r2SCAN predicts that Ba2 Hg1 O3 in Pnma has a net magnetic moment of 0.00 μB/atom. r²SCAN+U+rVV10 predicts that Cl10 Ni3 Tl4 in I4/mmm has a net magnetic moment of 0.00 μB/atom. r2SCAN gives Ag1 F5 Mg1 in P-1 a net magnetic moment of 0.00 μB/atom. r2SCAN gives K1 Pt1 Ta1 Te3 in Cmcm a net magnetic moment of 0.00 μB/atom. r²SCAN+rVV10 predicts that K2 Mg1 S5 Sc2 in R3m has a net magnetic moment of 0.00 μB/atom. r²SCAN+rVV10 gives As1 Sb3 in R3 a net magnetic moment of 0.00 μB/atom. r2SCAN gives Ac1 La1 Ni2 O6 in R32 a net magnetic moment of 0.20 μB/atom. PBE predicts that MgWO4 in C2 has a net magnetic moment of 0.00 μB/atom. r²SCAN+U predicts that Ba2 Mn1 O6 Ta1 in I4/mmm has a net magnetic moment of 0.00 μB/atom. r²SCAN+U predicts that Cr1 H1 Mn1 O4 in Pc has a net magnetic moment of 0.00 μB/atom. PBE gives pyrite-type ZnSe2 a net magnetic moment of 0.00 μB/atom. r2SCAN predicts that Al3 Mn8 Zn5 in I4/mmm has a net magnetic moment of 1.78 μB/atom. r2SCAN gives Hg3 I4 Te1 in P1 a net magnetic moment of 0.00 μB/atom. r2SCAN predicts that AlThSbO6 in P312 has a net magnetic moment of 0.00 μB/atom. PBE0 gives F6 Mg1 Pb2 in I4/mmm a net magnetic moment of 0.00 μB/atom. r2SCAN gives Gd4 N2 S3 in C2/m a net magnetic moment of 0.00 μB/atom.